* SnGeSb4Te6Se2, sheet: PET-OMAD-S (machine-learned potential) alloy formation energy referenced to the corresponding SnGeSb$_4$Te$_8$ and SnGeSb$_4$Se$_8$ sheets 15.03 meV per atom